r²SCAN predicts that AlCs$_{3}$Ge$_{2}$O$_{7}$ (C2/c) has a hole effective mass at 16° from the a* axis of 9.7 mₑ and a b-axis hole mass m$_{h}$,b of 25 mₑ. r²SCAN predicts that Pu$_{2}$SrCs$_{2}$O$_{7}$ (I4/mmm) has a hole eff. mass (ab plane) of 4.1 mₑ. r²SCAN+rVV10 gives C4H10CuN2O4 (C2/m) a hole effective mass at 11° from the a* axis of 13 mₑ, an effective hole mass along a direction tilted 11° from the c axis of 32 mₑ and a b-axis hole mass m$_{h}$,b of 36 mₑ. r²SCAN gives W$_{2}$ScAgO$_{8}$ (P1) a hole effective mass m$_{h}$* at 13° to the [111] axis of 1.4 mₑ, a hole effective mass m$_{h}$* at 14° to the [01$\bar{1}$] axis of 4.5 mₑ and an effective hole mass along a direction 12° from the a axis of 6.7 mₑ.